Simulation summary

BaSbO₃ [Fm3̄m, cubic], gap: HSE06, wavelength: 589, thickness: 500 | an independent-particle absorption spectrum (r2SCAN, shifted to HSE06's gap) | calculated height of the onset of absorption above the band gap 1.23 eV | spread of the onset of absorption between polarisations 0.00 eV | absorption coefficient at 589 nm 0.00 per μm | limiting solar efficiency of a film 500 nm thick 4.1 % | refractive index at 589 nm 2.67 | birefringence at 589 nm 0.000